When a neutral missing scandium atom (next to 2 Al, 6 Mg and 6 Sc) in Mg5Sc6Al (#65) (36-atom host supercell) is calculated with DFT-r2SCAN, the electronic density of states near the Fermi level (within about 0.4 eV) is 0.916 states/eV per atom.

We ran DFT-PBEsol on substitutional carbon on the phosphorus site (5-fold site) in orthorhombic WP2 (6.25% C doping) and found that its electronic density of states near the Fermi level (within about 0.4 eV) is 0.213 states/eV per atom.

When CaLaAgSi3 (Fmmm) is calculated with DFT-r2SCAN, the electronic density of states near the Fermi level (within about 0.4 eV) is 0.348 states/eV per atom.

We ran mBEEF on substitutional platinum on the iridium site (5-fold site) in LaIr2SnGe (#67) (1-in-12 replacement) and found that its electronic density of states near the Fermi level (within about 0.4 eV) is 0.512 states/eV per atom.

When La2Pd2Zn (#12) is calculated with DFT-PBEsol, the electronic density of states near the Fermi level (within about 0.4 eV) is 0.742 states/eV per atom, the polycrystalline shear modulus in the Voigt-Reuss-Hill approximation is 23.33 GPa, the polycrystalline Young's modulus (Hill) is 64.10 GPa, the ν_H is 0.374, the polycrystalline P-wave velocity is 3.717 km s⁻¹ and the polycrystalline transverse sound velocity is 1.668 km s⁻¹.

When substitutional phosphorus on the carbon site (site 4 of 5) in Nb4W2C5 (#5) (1-in-15 replacement) is calculated with DFT-HSE06, the electronic density of states near the Fermi level (within about 0.4 eV) is 0.356 states/eV per atom.

We ran HSE12 on a neutral Sn-on-Cd antisite (site 2 of 2) in Cd3SnSe4 (P4/mmm) (32-atom cell) and found that its electronic density of states near the Fermi level (within about 0.4 eV) is 0.086 states/eV per atom.

When substitutional lithium on the magnesium site (site 4 of 4) in ordered Ba0.75Sr0.25Mg2 (#160) (1-in-32 replacement) is calculated with DFT-r2SCAN, the electronic density of states near the Fermi level (within about 0.4 eV) is 0.833 states/eV per atom.

We ran OFR2 on substitutional zirconium on the hafnium site in Hf2Si (#140) (1-in-16 replacement) and found that its electronic density of states near the Fermi level (within about 0.4 eV) is 0.455 states/eV per atom.

We ran DFT-r2SCAN on BaNb6AgO9 (#8) (two dopants in close proximity) and found that its electronic density of states near the Fermi level (within about 0.4 eV) is 0.226 states/eV per atom.

We ran DFT-HSE06 on Au substituting for Pt (next to 8 Al, 2 Cu and 1 Pt) in Pt2NiCuAl6 (Cm) (1 in 6) and found that its electronic density of states near the Fermi level (within about 0.4 eV) is 0.164 states/eV per atom.

We ran DFT-PBEsol on substitutional copper on the iron site (next to 8 Fe) in Fe3Al (#225) (1-in-24 replacement) and found that its electronic density of states near the Fermi level (within about 0.4 eV) is 0.966 states/eV per atom, its spin polarisation near the Fermi level is -25.77 %, its net spin magnetisation per cell is 44.12 μB and its maximum spin magnetic moment on a single atom is 2.386 μB.

We ran r²SCAN+D3(BJ) on a neutral missing sulfur atom (site 5 of 10) in Hf3ZrTaS10 (#156) (45-atom host supercell) and found that its electronic density of states near the Fermi level (within about 0.4 eV) is 0.332 states/eV per atom.

We ran AM05 on Ti4Mn4VFe3Al4 (#215) (remark: doubtful) and found that its electronic density of states near the Fermi level (within about 0.4 eV) is 1.124 states/eV per atom, its spin polarisation near the Fermi level is -30.08 % and its maximum spin magnetic moment on a single atom is 2.352 μB.

We ran M06-SX on A15 V3Ir (#223) and found that its electronic density of states near the Fermi level (within about 0.4 eV) is 0.311 states/eV per atom.

We ran mBEEF on substitutional potassium on the lanthanum site in Mg9LaY2 (#166) (1-in-4 replacement) and found that its electronic density of states near the Fermi level (within about 0.4 eV) is 0.780 states/eV per atom.

We ran LDA+SOC on Heusler NbRu2Al and found that its electronic density of states near the Fermi level (within about 0.4 eV) is 0.141 states/eV per atom.

When substitutional zinc on the indium site in Ag5In2Sn (#47) (12.5% Zn doping) is calculated with DFT-HSE06, the electronic density of states near the Fermi level (within about 0.4 eV) is 0.262 states/eV per atom.

When rock-salt ZrN is calculated with optB88-vdW, the electronic density of states near the Fermi level (within about 0.4 eV) is 0.322 states/eV per atom.

We ran MS0 on ScRh3B4 (#176) and found that its electronic density of states near the Fermi level (within about 0.4 eV) is 0.173 states/eV per atom.

When substitutional nitrogen on the sulfur site (next to 2 Mn and 1 Ni) in MnNiS4 (#74) (6.25% N doping) is calculated with BEEF-vdW (remark: not the ground state), the electronic density of states near the Fermi level (within about 0.4 eV) is 0.385 states/eV per atom, the spin polarisation near the Fermi level is -10.95 %, the net spin magnetisation per cell is 10.21 μB and the maximum spin magnetic moment on a single atom is 2.811 μB.

When substitutional niobium on the vanadium site in VP2O7 (#4) (1-in-4 replacement) is calculated with DFT-PBEsol, the electronic density of states near the Fermi level (within about 0.4 eV) is 0.271 states/eV per atom, the spin polarisation near the Fermi level is 99.71 %, the net spin magnetisation per cell is 4 μB and the maximum spin magnetic moment on a single atom is 1.130 μB.

When substitutional iron on the cobalt site (site 2 of 2) in Co2Pt4AuCu (#99) (25% Fe doping) is calculated with SCAN+rVV10, the electronic density of states near the Fermi level (within about 0.4 eV) is 0.660 states/eV per atom, the spin polarisation near the Fermi level is -30.92 %, the net spin magnetisation per cell is 11.67 μB and the maximum spin magnetic moment on a single atom is 3.375 μB.

We ran DFT-r2SCAN on neutral antisite platinum on the lanthanum sublattice (next to 2 Pt and 2 Ru) in La8Ru3Pt2 (#2) (26-atom host supercell) and found that its electronic density of states near the Fermi level (within about 0.4 eV) is 0.698 states/eV per atom.